HSE06 gives ordered Y2Mg3Si0.5Ge1.5 [P1, No. 1] (remark: doubtful: it includes the strain energy of another functional's geometry) a formation energy referenced to the C2/m phases of Y2Mg3Si2 and Y2Mg3Ge2 of 1.343 meV/atom.